Calculated properties

Task: estimate the HSE06 ΔSCF result for a Zr atom (bonded to 7 O at 2.05 to 2.45 Å; 2.4 Å from the defect's centre; 4.2 Å into the orthorhombic Hf0.5Zr0.5O2 from the interface) at an O vacancy (charge +2; 3.0 Å into the orthorhombic Hf0.5Zr0.5O2 from the interface) in a stack of orthorhombic Hf0.5Zr0.5O2(100)/amorphous SiO2 stack (remark: atoms' shifts narrowly missed their lab check; one small model of the interface; the alloy is an ordered stand-in).
Answer: Zr 3d core-level shift from the average line within undefected orthorhombic-phase Hf0.5Zr0.5O2 0.52 eV

Q: What does PBEsol give for diffusion of interstitial Ag in m-ZrO2 (path: the lowest for long-range travel, charge +2) (remark: not checked against measurements)?
A: The diffusion energy barrier is 2.60 eV.

Q: What does r2SCAN on r2SCAN+rVV10 geometries give for an unsupported ultrathin film of alpha-phase Ga2O3 (corundum, R-3c) consisting of 10 cation layers parallel to (11-20) (indexed with a = 5.0 Å, b = 5.0 Å, c = 13.4 Å, no adsorbates) (remark: not checked against measurements)?
A: The specific surface energy (mean of both faces) is 1.63 J/m^2, the formation energy relative to bulk β (C2/m) is 225.2 meV per cation, the energy of the parent crystal relative to bulk β (C2/m) is 28.6 meV per cation and the size of the vacuum-level shift from one face to the other is 0.00 eV.

Task: estimate the rev-vdW-DF2//r2SCAN+rVV10 result for the etch step (*O)3Si(CF3) + HCl(g) → (*O)3SiCl + CHF3(g) (HCl replacing CF3) on α-cristobalite SiO2(101) surface with 4.9 single silanols/nm² (1.63 nm² supercell) (remark: not checked against measurements).
Answer: adsorption energy of the pre-reaction complex (negative if exothermic) -0.37 eV

Q: What does r2SCAN give for an O atom (bonded to 2 Ga and 1 Zn; to 1 In, 2 Ga and 1 Zn without the defect; 2.85 Å from the defect) at interstitial H (charge +1; as a hydroxyl; nearest metals Ga at 2.3 Å, Ga at 2.4 Å, In at 2.8 Å, Ga at 2.9 Å and In at 3.0 Å) in amorphous phase of In-Ga-Zn-O with 1:2:1 cation stoichiometry (remark: such values missed their lab check; a learned potential made the glass; includes a lasting rearrangement of the glass)?
A: The ¹⁷O C_Q is 5.05 MHz and the quadrupolar asymmetry is 0.37.

Q: What does r2SCAN+rVV10 + harmonic transition-state theory on rescaled r2SCAN geometries and vibrations give for Cl migration by the interstitial mechanism in WC in P-6m2 (at rest Cl takes a site of C and pushes that atom out, in the fastest direction, nearly isotropic, under 1 bar each of HCl and H2, as if the solution stayed dilute and no compound formed) (remark: not checked against measurements; the small cell strains the interstitial, raising its energy; the small cell strains the saddle, raising its energy; a lower path may have been missed)?
A: The base-10 logarithm of the permeability in atoms per meter per second at 100 °C is -175.9, the base-10 logarithm of the permeability in atoms per meter per second at 400 °C is -89.8 and the base-10 logarithm of the permeability in atoms per meter per second at 800 °C is -49.8.

Q: What does r2SCAN give for a Sc atom occupying a Hf lattice site complexed with a Mg atom occupying a Hf lattice site (Sc_{Hf}–Mg_{Hf}) in baddeleyite-type HfO2 (q = -1)?
A: The O Bader charge (one atom, 1.2 Å from the defect center) is -1.38 e, the O Bader charge (one atom, 1.9 Å from the defect center) is -0.74 e, the O Bader charge (one atom, 2.4 Å from the defect center) is -1.31 e, the O Bader charge (one atom, 2.7 Å from the defect center) is -1.38 e, the O Bader charge (one atom, 2.9 Å from the defect center) is -1.35 e and the Bader charge of one O atom 3.0 Å from the defect center (lower value of the 2 types at that distance) is -1.38 e.

Task: estimate the optB88-vdW//rev-vdW-DF2 result for the reaction Rh(acac)(cod)* → Rh(acac)* + cod* on Rh(111) precovered with 11.4 Al per nm² (1.57 nm² cell, acac: acetylacetonate, cod: 1,5-cyclooctadiene) (remark: the same calculation in rev-vdW-DF2 missed its lab check on clean surfaces' barriers; the layer has a lower arrangement that the search missed; the barrier may be far too high, as the path may not begin at the reactant's lowest pose; the saddle has no imaginary mode on a rigid slab; the surface itself rearranges; the search may have missed a lower arrangement of the layer).
Answer: transition-state energy referenced to the vapour-phase reactant -3.24 eV

Q: What does PBEsol on HSE06 geometries give for interstitial H complexed with a Ge atom occupying a La lattice site (H_{i}–Ge_{La}) in hexagonal La2O3 in P-3m1 (charge +1, spin 1/2, about Cs symmetry, nucleus: La with 7 O at 2.34 to 2.68 Å, 3.46 Å from the atom with the most spin, mean of 2 alike) (remark: this charge is never the stable one; the isotropic part lacks core polarization)?
A: The ¹³⁹La Fermi contact hyperfine coupling is 22.4 MHz and the lanthanum-139 axial hyperfine parameter b (with A∥ = a + 2b) is 0.98 MHz.

Q: What does r2SCAN+rVV10 give for one Sr atom on a free-standing pristine HfS2 monolayer with the octahedral 1T structure (remark: not checked against measurements; may not be converged; assumes that the spin changes freely)?
A: The penetration barrier through the sheet from the landing site is 6.22 eV.

Q: What does ωB97M-V//ωB97X-D3(BJ) give for gaseous Sc(NEtMe)2(OH) (name: bis(ethylmethylamido)(hydroxo)scandium)?
A: The N 2p weight in the hole orbital created by vertical ionization is 71 %, the H 1s weight in the hole orbital created by vertical ionization is 18 %, the Sc 3d weight in the hole orbital created by vertical ionization is 5 % and the r_rms of the orbital vacated on vertical ionisation is 1.6 Å.

Task: estimate the CCSD(T)//PBE0-D3(BJ) result for the gas-phase reaction RhBr3 → RhBr2 + Br (remark: not checked against measurements; a ground state's spin is unsure; the program warned about an electronic state).
Answer: reaction enthalpy for bond cleavage at 298 K 184.7 kJ mol⁻¹

Task: estimate the DD-PBE0 on r2SCAN geometries result for an extra Mg atom in borosilicate glass with four B to 15 Si (Fermi level at mid-gap) (remark: not checked against measurements; the glass is a bond-switching model).
Answer: q of the most stable charge state 2 e

Task: estimate the HSE06-D3(BJ)//r2SCAN+rVV10 result for the reaction Hf* + 4 F* + 2 Sn(acac)2(g) → Hf vacancy + HfF2(acac)2(g) + 2 SnF(acac)(g) at a top Hf atom (originally bonded to 6 F; already out on the surface, 6.3 Å from its lattice site) on surface-fluorinated monoclinic HfO2(-111) (F coverage: 18.3 atoms/nm²) (restructured surface, 1.31 nm² supercell) (remark: r2SCAN+rVV10 missed its lab check on which materials etch; the surface has many rebuilt forms, and lower ones may exist; the surface is metastable, as it has a lower form).
Answer: ΔE_rxn per atom removed (overall reaction) 1.45 eV

Task: estimate the r2SCAN result for an O atom (bonded to 1 In and 3 Zn; to 2 In and 2 Zn without the defect; 2.52 Å from the defect) at an O vacancy (charge +2; the missing O was bonded to 2 In and 2 Zn; nearest metals Zn at 2.0 Å, In at 2.2 Å, Zn at 2.3 Å, In at 2.4 Å and In at 3.6 Å) in In-Zn-O in the amorphous phase (In:Zn at. ratio 2:1) (remark: not checked against measurements; a learned potential made the glass; includes a lasting rearrangement of the glass; without the cell's charged background, about 0.2 eV higher per unit of positive charge; with the core hole its sign may differ).
Answer: initial-state oxygen 1s core-electron binding energy minus its mean value in the film without defects 0.17 eV and initial-state ΔBE(O 1s) vs. the same atom without the defect 0.18 eV

Task: estimate the LDA on r2SCAN+rVV10 geometries result for a shorted capacitor of polar (Pca21) Hf0.5Zr0.5O2 (111) between Rh(111) electrodes (6 cation planes thick, ordered alloy, fcc Rh strained to fit the film, abrupt single-domain model, polarization counted from cubic fluorite, with 1/2 O removed and 1/2 F added for each outermost cation at its top interface, at the top electrode) (remark: the same calculation in r2SCAN+rVV10 missed its lab check; includes any change in the interface's bonding).
Answer: electron barrier change ΔΦn upon polarization switching (away from the electrode minus toward it) -0.21 eV

Task: estimate the RPBE//r2SCAN+rVV10 result for the etch step (*Ge)Ge(OH)3 + HF(g) → *GeH + GeF(OH)3(g) (HF breaking the last Ge-Ge back bond; once the site has reacted with 2 H2O) on Ge(100)-(2×1), with one H on each dimer atom (1.28 nm² cell) (remark: not checked against measurements; may include the relief of strain in an etched pit).
Answer: overall reaction energy (isolated reactants to isolated products) -0.66 eV, ΔE_rxn from isolated reactants to adsorbed products (before desorption) -0.38 eV and desorption energy E_des of the volatile product -0.28 eV

Task: estimate the HSE06-D3(BJ)//r2SCAN+rVV10 result for the reaction As(CH3)3(g) → As(CH3)2* + CH3* (dissociative adsorption; As(CH3)2 goes to the As atom and CH3 to the Ga atom) at two bonded surface atoms (bare Ga and bare As) on clean GaAs(110) (1.35 nm² cell) (remark: r2SCAN+rVV10 missed its lab check on barriers; a higher saddle may lie on the way; a lower path may exist).
Answer: Ea from the adsorbed state 2.72 eV, relative energy of the transition state (zero = separated reactants) 1.31 eV and reverse barrier 2.61 eV

Q: What does HSE06 give for Au on Si's site next to interstitial H in diamond cubic Si in Fd-3m (in its lowest form at each charge)?
A: The lowest eigenvalue of the elastic dipole tensor in charge state +1, with the Fermi level at the VBM (positive for lattice expansion) is -3.7 eV, the middle principal elastic dipole moment at charge +1, Fermi level at VBM (sign convention: positive expands the crystal) is 4.1 eV and the highest principal component of the elastic dipole tensor, P_max (charge state +1, Fermi level at the valence band maximum, positive for expansion of the host) is 11.9 eV.

Q: What does one-shot HSE06 on r2SCAN+rVV10 orbitals and geometries give for a free-standing (101) film of 6 cation layers cut from anatase (I41/amd) TiO2 (2×1 cell, bare, doped with 2 Y for Ti and 1 O vacancy per 39 Å² cell, dopants in the second cation layer) (remark: not checked against measurements; the k-mesh can miss a band edge)?
A: The ionization energy of the surface near the dopants is 7.93 eV and the ionisation energy of the far face is 8.39 eV.

Task: estimate the rev-vdW-DF2 result for the transition state for diffusion of F into the Si-terminated TaSi2(10-12) surface (the most weakly bound atom of an adsorbed layer of 9.8 F atoms/nm² (10 per cell), with the others left on the surface, between its most stable site on the surface and that up to 2.15 Å deep) (remark: the layer reconstructs the surface, and other reconstructions may be lower; the saddle leads to a state with another adatom moved).
Answer: lower of the two F vibrational frequencies perpendicular to the path (host atoms fixed) 229 cm-1 and higher of the two F vibrational frequencies perpendicular to the path (host atoms fixed) 533 cm-1

Task: estimate the r2SCAN+rVV10 result for antipolar o-ZrO2 (Pbca) with 6.25% In cation substitution compensated by 1.56% vacancies on the O sublattice (lattice-matched to the polar phase's (111) plane under -2% biaxial strain, own minimum-energy orientation, cation disorder from a single Zr30In2O63 SQS) (remark: not checked against measurements).
Answer: pseudocubic lattice parameter, shortest axis 5.014 Å, second-longest pseudocubic lattice parameter 5.067 Å and longest pseudocubic lattice constant 5.221 Å

Task: estimate the r2SCAN result for an ordered alloy with Mn substituting for 1 of 8 In atoms in InP in F-43m (F-43m In7MnP8 cell, zero net charge, [111] tensile loading, transverse and shear stresses relaxed) (remark: on a coarse k-mesh that may miss the band edges).
Answer: band gap at the r2SCAN peak stress (highest occupied to lowest unoccupied level, zero if the solute adds carriers) 0.00 eV

Q: What does optB88-vdW//rev-vdW-DF2 give for the dissociation of adsorbed (CH3)3CNH2 into adsorbed CH3C(CH2)(CH3)NH2 and H on (CH3)3CN-precovered Mo(110) (2.9 (CH3)3CN per nm²) (1.75 nm² surface supercell) (remark: the same calculation in rev-vdW-DF2 missed its lab check on clean surfaces' barriers; the clean surface's cell may differ in width)?
A: The transition-state energy relative to that on the clean surface, both referenced to the gas phase is 1.01 eV.

Q: What does rev-vdW-DF2 give for the band of the skeletal bend at N bonded to two Au and two C (mixed with the antisymmetric Au-N stretch of N bonded to two Au and two C; the lower in wavenumber of 2 such; one mode per cell) at the reacting site after the step SiMe3(NMe2) → SiMe3* + NMe2* on pristine Au(111) (1.2 nm² supercell) (remark: not checked against measurements; the real surface's full reconstruction is left out; the product may have lower forms)?
A: The IR intensity per cell from the dynamic dipole normal to the surface is 0.1 km/mol.

Task: estimate the PBEsol ΔSCF on r2SCAN+rVV10 geometries result for an O atom (in C2HF3O2; bonded to C, and to Si of the surface) of reacted CF3COOH (inserted into a surface Si-N bond) on a-Si2N2O whose surface holds 1.7 NH2, 3.4 OH and 3.4 NH per nm² (surface coverage 0.85 nm⁻²) (remark: its lab check passed, but had no case like this; one small patch, and a learned potential made the glass; the surface is metastable, as it has a lower form; other products may be lower).
Answer: EB(O 1s) (adsorbate-free surface E_vac = 0, calibrated to one experimental line) 537.53 eV and O 1s CLS relative to the substrate component 1.18 eV

Task: estimate the PBEsol result for NiSi in Pnma (MnP-type structure, axes b < a < c, in uniaxial strain normal to (001), lateral lattice held) (remark: not well converged with the k-mesh, so an early peak may not be real).
Answer: true tensile stress at 1.2% strain 2.93 GPa, true tensile stress at 3% strain 6.97 GPa, true tensile stress at 6% strain 12.6 GPa and true tensile stress at 9% strain 16.8 GPa

Task: estimate the r2SCAN on r2SCAN+rVV10 geometries result for a C atom (in CH3; bonded to 3 H, and to Si of the surface) of reacted AlMe2Cl (split into CH3AlCl (on Ge and Si) and CH3 (on Si)) on pristine Si0.5Ge0.5(100) with buckled dimers in a p(2×2) arrangement (surface coverage 0.82 nm⁻²) (remark: one random arrangement of the alloy; other products may be lower).
Answer: atoms-in-molecules (AIM) charge on C in the ground state -0.75 e, Bader atomic charge q(C) in the core-hole final state, hole charge counted -1.37 e and ΔN_Bader of the adsorbate (core-hole state minus ground state, overestimates charge transfer) 0.24

Q: What does harmonic transition-state theory on r2SCAN+rVV10//rev-vdW-DF2 give for the reaction Ir(hfac)* + H* → Ir* + Hhfac* on Ir(111) (Hhfac: hexafluoroacetylacetone (enol), hfac: hexafluoroacetylacetonate) (remark: the same calculation in rev-vdW-DF2 missed its lab check on barriers; only an estimate, as no saddle converged)?
A: The log10 of the forward reaction rate per site in s⁻¹ at unit coverages and 200 °C is -1.4, the log10 of the forward reaction rate per site in s⁻¹ at unit coverages and 300 °C is 0.7, the log10 of the forward reaction rate per site in s⁻¹ at unit coverages and 400 °C is 2.1 and the log10 kb (s⁻¹ per site, unit coverages) at 300 °C is 4.8.

Task: estimate the r2SCAN result for an O atom (bonded to 2 In and 1 Ga; 3.46 Å from the defect) at an O vacancy with one H 3.2 Å away (charge -1; as H on metal; the missing O was bonded to 3 In and 1 Ga; the metals nearest to the vacant site are Ga at 1.7 Å, In at 1.8 Å, In at 2.5 Å, Ga at 3.6 Å and Ga at 3.7 Å) in In-Ga-O in the amorphous phase (In:Ga at. ratio 1:1) (remark: such values missed their lab check; a learned potential made the glass; metals trap two of the electrons, and in HSE06 such forms are almost never as stable as charge +1).
Answer: ¹⁷O C_Q 5.35 MHz and quadrupolar asymmetry 0.43

Q: What does G0W0@ωB97X-D3(BJ)//ωB97X-D3(BJ) give for gaseous TiF(NH2) (name: amidofluorotitanium) (remark: not checked against measurements)?
A: The binding energy of occupied level 7, counted from the highest, with levels of like energy grouped is 16.1 eV, the binding energy of occupied level 8, counted from the highest, with levels of like energy grouped is 25.8 eV and the binding energy of occupied level 9, counted from the highest, with levels of like energy grouped is 34.5 eV.

Task: estimate the HSE06 result for antisite Si on the C sublattice complexed with an O atom occupying a C lattice site (Si_{C}–O_{C}) in 4H-SiC (4H polytype, charge +1, spin 1/2, on the hexagonal site of C and the quasi-cubic site of C, about Cs symmetry, nucleus: Si with 4 C at 1.85 to 1.88 Å, 2.93 Å from the atom with the most spin, mean of 2 alike) (remark: this charge is never the stable one).
Answer: Voronoi atomic spin population ρ 0.022 electrons, site-projected net spin of s character (PAW sphere) 0.004 electrons, Np↑ − Np↓ in the atom's PAW sphere 0.004 electrons and d contribution to the site's PAW-sphere spin magnetisation 0.005 electrons